Computed values

BaHg₂As₂O₈ (C2/m) | r²SCAN | V/N 16.7 Å3/atom
titanium gold antimonide Ti₃AuSb₅ (P6₃/mcm) | r2SCAN+rVV10 (remark: the magnetic order is undecided) | maximum on-site magnetic moment 0.22 μB | volume magnetization μ_0M 0.04 T | absolute spin polarisation at the Fermi level 11 % | energy of the lowest non-ferromagnetic order relative to the ferromagnetic state 1 meV per magnetic atom
ZnTi2Te4 (C2/m) | r²SCAN | V/N 25.4 Å3/atom
Mn₄CoAu intermetallic (P4₂/mmc), (201) face | r²SCAN | surface energy per unit area 1.73 J/m^2